Calculated properties

crystal & symmetry & system & functional & remark & result \\
\hline
amorphous Si2N2O with 1.7 NH2, 3.4 OH and 3.4 NH per nm² & - & Br atom (no bond to the surface; accepting 3 H bonds from N, accepting an H bond from O) of reacted HBr (split into Br (with no bond to the surface) and H (on N)), coverage 0.85 per nm² & PBEsol ΔSCF on r2SCAN+rVV10 geometries & not checked against measurements; one small patch, and a learned potential made the glass; the surface is metastable, as it has a lower form; other products may be lower & core-level Br 3d5/2 binding-energy shift (relative to Br bonded to H in gaseous HBr) -4.87 eV \\
sublimation Ir2(cod)2Cl2(s) → Ir2(cod)2Cl2(g) & - & molecular crystal, orthorhombic, Pbca, Z = 8 & r2SCAN-D4//rev-vdW-DF2 & the same calculation in rev-vdW-DF2 missed its lab check on differences between like compounds & static sublimation energy (no vibrations) 126.3 kJ/mol; sublimation enthalpy at 298 K (estimated as the static energy minus 2RT) 121.3 kJ/mol; D4 dispersion part of the static sublimation energy 89.9 kJ/mol \\
monoclinic HfO2 & P21/c & In on Hf's site next to interstitial Li, charge +1, spin 1/2, about C1 symmetry, nucleus: O with 3 Hf at 2.13 to 2.16 Å and 1 O at 2.33 Å, with the most spin & HSE06 & - & net p spin on the atom (in its PAW sphere) 0.410 electrons \\
SiO2/Si0.5Ge0.5(001) stack with the Si0.5Ge0.5 coherently strained to silicon & - & Si atom (bonded to 3 O at 1.62 to 1.65 Å and 1 Si at 2.58 Å; 1.3 Å from the defect's centre; 1.2 Å into the amorphous SiO2 from the interface) at an O vacancy (charge 0; 0.7 Å into the amorphous SiO2 from the interface) in a stack & r2SCAN ΔSCF on HSE06 geometries & atoms' shifts narrowly missed their lab check; one small model of the interface; the alloy is an ordered stand-in; the frozen core made Si's shifts 12% too large in test molecules; includes this model's interface dipole & core-level Si 2p binding-energy shift (relative to the mean line inside the Si0.5Ge0.5 without the defect) 2.97 eV \\
Sn4AuNi2 & R-3m, no. 166 & - & RPBE & not checked against measurements & product ρλ of resistivity and mean free path (constant mean free path, along a) 10.9 ×10⁻¹⁶ Ω m²; product ρλ of resistivity and mean free path (constant mean free path, along c) 21.5 ×10⁻¹⁶ Ω m²; product ρλ of resistivity and mean free path (constant mean free path, averaged over directions) 13.1 ×10⁻¹⁶ Ω m² \\
single Mo atom adsorbed at the B step edge (triangular microfacet) of Os(0001) & - & - & r2SCAN+rVV10 & - & energy at the step's foot relative to the terrace -0.687 eV \\
bare (110) face of Mo & - & one impact of a neutral 25 eV Ne atom, normal incidence, impact line 0.87 Å from a top Mo atom and 0.84 Å from another Mo atom 2.1 Å below the top, slab at 0 K, at peak force on the projectile & PBEsol on r2SCAN geometries & not checked against measurements; one trajectory, not a mean & potential energy (relative to the slab at rest and the projectile far away) 15.27 eV \\
fluorinated m-HfO2(-111) with 18.3 F/nm² & - & reaction Hf(acac)3* + F* → Hf vacancy + HfF(acac)3(g) at a top Hf atom (originally bonded to 6 F; already out on the surface, 6.3 Å from its lattice site), on a reconstructed surface, cell area 1.31 nm² & RPBE//r2SCAN+rVV10 & not checked against measurements; crowded by its periodic images; the surface has many rebuilt forms, and lower ones may exist; the surface is metastable, as it has a lower form & desorption energy of the etch product 0.17 eV \\
diffusion of hydrogen along the Σ3 (112)[1-10] symmetrical tilt grain boundary in body-centered cubic tungsten & - & - & r²SCAN & this method missed its lab check & migration barrier of the interstitial H (along [1-10]) 0.53 eV; migration barrier of the interstitial H (along [11-1]) 0.58 eV \\
amorphous In-Ga oxide (In:Ga = 3:1) & - & In atom (bonded to 5 O; to 6 O without the defect; 2.92 Å from the defect) at interstitial H (charge -1; as H on metal; nearest metals Ga at 1.6 Å, Ga at 2.9 Å, In at 2.9 Å, In at 3.0 Å and Ga at 3.2 Å) & LAK on r2SCAN geometries & such values missed their lab check, which had only other elements; a learned potential made the glass; usually not the lowest form at this charge & quadrupole coupling C_Q of ¹¹⁵In -183 MHz \\
gas-phase ion-pair formation e⁻ + Nb(SiMe3)F4 → NbF4⁻ + SiMe3⁺ + e⁻ & - & - & B2GP-PLYP-D3(BJ)//ωB97X-D3(BJ) & not checked against measurements & thermochemical threshold energy at 0 K 6.69 eV \\
clean a-Al2O3 slab & - & C atom (bonded to H, N and C; one of 2 alike) of intact adsorbed pyridine, θ = 0.90 nm⁻² & HSE06 ΔSCF on r2SCAN+rVV10 geometries & one small patch, and a learned potential made the glass; a bond of the surface opens & core-level C 1s binding energy (from the vacuum level of the adsorbate-free surface, calibrated to one measured line) 292.84 eV \\
zinc-blende ZnS & F-43m & interstitial H, net spin 0 μB at charge +1 and 1 μB at charge 0 & HISS & one charge is never the lowest (negative U); this method missed its lab check & transition level above valence band (+1/0) 3.09 eV; transition level below conduction band (+1/0) 0.83 eV \\
germanium (Ge) & - & S-In pair (S_Ge–In_Ge), q = 0, S = 1/2, nearly C_3v, lattice parameters fixed at experimental values & HSE06 & the cell is far too small for this state; sensitive to the k-mesh & net spin on all the Ge atoms 0.94 electrons; net spin on all the In atoms 0.01 electrons; net spin on all the S atoms 0.05 electrons \\
zinc-blende SiGe & - & F-P pair (F_i–P_Ge), an ordered alloy, charge 0, C3v symmetry, local vibrational mode: the 3rd highest of 5, mostly of atoms other than the defect's F and P, 2-fold degenerate & PBEsol at r2SCAN's lattice & - & harmonic wavenumber (64-site cell, one k-point) 413 cm-1 \\
4H-carborundum & - & Ti-Cl pair (Ti_Si–Cl_C), 4H polytype, charge +1, spin 1, on the quasi-cubic site of C and the quasi-cubic site of Si, about Cs symmetry, nucleus: Si with 4 C at 1.89 to 1.90 Å and 1 Si at 2.62 Å, 5.75 Å from the atom with the most spin, mean of 2 alike & HSE06 & the ground state is unsure & net spin on the atom (in its Voronoi cell) 0.064 electrons; net s spin on the atom (in its PAW sphere) 0.002 electrons; net p spin on the atom (in its PAW sphere) 0.003 electrons; net d spin on the atom (in its PAW sphere) 0.017 electrons \\
individual silver adatom on the surface of monolayer 1T-PtS2 & - & - & GGA-PBEsol & the same calculation in r2SCAN+rVV10 missed its lab check on barriers & hopping diffusion barrier in the easiest direction 0.193 eV \\
amorphous Ga-Zn-O with Ga:Zn = 1:1 & - & O atom (bonded to 2 Ga and 1 Zn at 1.83 to 1.96 Å), quenched structure 8, no defects & LAK on r2SCAN geometries & such values missed their lab check; a learned potential made the glass; the sign means little, as η is near 1 & quadrupole coupling C_Q of ¹⁷O 4.26 MHz \\
HF-mediated Si–N bond cleavage in the Si(NH2)2(OH)-NHSiH3 cluster model of SiN_x in water & - & 2 additional explicit water molecules, 1 M etchant, associative mechanism & r2SCAN-D4/SMD//B3LYP-D4 & this method missed its lab check & Gibbs energy of the fourth intermediate relative to the separated reactants (adduct, 25 °C) -68.1 kJ/mol; Gibbs energy of the fifth intermediate relative to the separated reactants (adduct, 25 °C) -28.2 kJ/mol; Gibbs energy of the sixth transition state relative to the separated reactants (H transfer, 25 °C) -30.2 kJ/mol; Gibbs energy of the sixth intermediate relative to the separated reactants (adduct, 25 °C) -31.8 kJ/mol; Gibbs energy of the seventh transition state relative to the separated reactants (Si-N breaks, 25 °C) -24.6 kJ/mol; Gibbs energy of the product complex relative to the separated reactants (25 °C) -81.4 kJ/mol \\
Si32C16O48H32 model of organosilicate glass (SiCOH) in which one bridge in four is CH2 & - & reaction Si-O + H2S → Si-SH + H-O of one molecule with one Si-O bond, with the unreacted molecule next to a single site chosen for low TS energy (bond length 1.63 Å, attacked Si bound to 3 O and 1 C, leaving O bound to 2 Si at 138° to the bond) & r2SCAN+rVV10 & the glass is a bond-switching model & Bader charge of the attacked Si 3.14 e; Bader charge of the leaving O -1.64 e; Bader charge of the molecule's S 0.04 e; Bader charge of the transferred H -0.02 e \\
amorphous InGaZnO4 of low density (5.24 g/cm³) & - & O atom (of those within 4 Å) whose 1s level changes most at an O vacancy (charge +2) & LAK ΔSCF on r2SCAN geometries & not checked against measurements; a learned potential made the glass; without the cell's charged background, about 0.2 eV higher per unit of positive charge; some sites aren't minima in HSE06; most sites include a lasting rearrangement of the glass & core-level O 1s binding-energy shift (relative to its element's mean in the defect-free film, mean over the 4 sites where it's bonded to 2 In and 1 Zn) -0.20 eV \\
N_O at the 180° domain wall on (010) in polar orthorhombic HfO2 (space group Pca2_1) & - & with the tetragonal pattern reversed and the polar layers in register, which is locally Pbca, at -2% biaxial strain across the polar axis, charge -1, defect at (0.25, 0.75, 0.25) of the non-polar parent's cell, 3-fold O site, one defect per 52 Å² of wall, wall moving with oxygen crossing the cation plane & HSE06 on r2SCAN+rVV10 geometries & not checked against measurements & barrier for the same area of wall without the defect 0.831 eV \\
H2O/Rh(111) with 1.9 acac nm⁻² preadsorbed & - & 1.57 nm² cell, acac: acetylacetonate & rev-vdW-DF2 & - & shortest bond from adsorbate O to surface Rh 2.23 Å; longest O-H bond length within the adsorbate 1.02 Å \\
aluminium nitride (AlN) & - & Si-Li pair (Si_Al–Li_Al), global-minimum configuration found for each charge state & DD-r2SCAN & the spin is unsure; not checked against measurements & relaxation volume (charge +1, Fermi level at the valence band top) 1.0 Å³; relaxation volume (charge +1, Fermi level at the conduction band bottom) 8.0 Å³; slope of the formation energy with tensile biaxial strain in the (001) plane (charge +1, Fermi level at the valence band top) 51 meV/%; slope of the formation energy with tensile strain under uniaxial stress along [100] (charge +1, Fermi level at the valence band top, minimum over orientations) 7 meV/%; slope of the formation energy with tensile strain under uniaxial stress along [100] (charge +1, Fermi level at the valence band top, maximum over orientations) 41 meV/% \\
aqueous-phase oxidation of the Si-Si bond of SiF3-SiF3 (Si cluster model) by H2O2 & - & 3 additional explicit water molecules, 1 M etchant, stepwise oxidation & LC-ωPBE-D3(BJ)/SMD//B3LYP-D4 & this method missed its lab check & Gibbs energy of the fifth transition state relative to the separated reactants (H transfer, 25 °C) 3.1 kJ/mol; Gibbs energy of the fifth intermediate relative to the separated reactants (adduct, 25 °C) -1.5 kJ/mol; Gibbs energy of the sixth intermediate relative to the separated reactants (adduct, 25 °C) -0.2 kJ/mol; Gibbs energy of the seventh transition state relative to the separated reactants (2 Si-O bonds form, Si-Si breaks, O-O breaks and H transfer, 25 °C) 33.0 kJ/mol; Gibbs energy of the product complex relative to the separated reactants (25 °C) -588.2 kJ/mol \\
CuAu-I ordered GaInAs2 & P-4m2, no. 115 & He interstitial, alloy with ordered site occupancies, in the most stable geometry found along its diffusion pathway & HSE06 & a rival form or path lies close; not checked against measurements & relaxation volume (charge 0) 4.1 Å³ \\
Si-doped Ir Σ5 (210)[001] symmetric tilt grain boundary (fcc) & - & one segregated atom for every 0.83 nm² of boundary & GGA-PBEsol & only its sign in r2SCAN was checked against measurements; the fracture surfaces are metastable & Rice-Wang change in the work of separation per solute atom (negative if embrittling) (solute at its most stable site on either fracture surface) -0.72 eV \\
RuAl & Pm-3m & Br trapped at a vacancy of Ru & PBEsol on rescaled r2SCAN geometries & not checked against measurements; the small cell strains the interstitial, raising its energy & log10 of the vacancies per host atom needed to trap half of the Br (100 °C) -72.4; log10 of the vacancies per host atom needed to trap half of the Br (400 °C) -40.7; log10 of the vacancies per host atom needed to trap half of the Br (800 °C) -26.0 \\
amorphous oxide with a metal composition of In:Ga:Zn = 2:3:1 & - & O atom (bonded to 3 In and 1 Ga; 3.71 Å from the defect) at interstitial H (charge -1; as a hydroxyl; nearest metals Zn at 2.4 Å, Ga at 2.6 Å, In at 2.7 Å, In at 2.8 Å and Ga at 3.0 Å) & r²SCAN & such values missed their lab check; a learned potential made the glass; it may ionize in a larger cell; metals trap two of the electrons, and in HSE06 such forms are almost never as stable as charge +1; the sign means little, as η is near 1 & quadrupole coupling C_Q of ¹⁷O 3.10 MHz; field-gradient asymmetry η 0.95 \\
anatase titanium(IV) oxide & I41/amd, no. 141 & Ca substitutional on Ti & r²SCAN & - & distance from the Ca atom to its nearest neighbour, O (charge 0) 2.13 Å; displacement of the Ca atom from the lattice site (charge 0) 0.22 Å \\
polar orthorhombic (Pca21) Hf0.5Zr0.5O2 with uncompensated vacancies on 1.56% of the O sites & - & (111) film at 0% biaxial strain, one quasi-random Hf16Zr16O63 cell, uniform polarization reversal with oxygen crossing the cation planes, through Pbcm & GGA-PBEsol & not checked against measurements & switching barrier 146.0 meV per formula unit; energy of the reversed state relative to the start, with the dopants left in place -0.1 meV per formula unit; spontaneous polarization (half the charge switched along c) 66.1 μC/cm² \\
fluorine-on-oxygen substitutional defect in amorphous indium-gallium-zinc oxide (In:Ga:Zn molar ratio of 3:1:1) & - & 4-fold O site, pre-defect In–O distances 2.12/2.24/2.34/2.37 Å & HSE06 & a learned potential made the glass; not checked against measurements; one site in one model; includes a lasting rearrangement of the glass & Fermi level, counted upwards from the conduction band minimum, at which the ion takes two electrons and parts into a neutral O vacancy and a distant ion (charge +1) 0.89 eV \\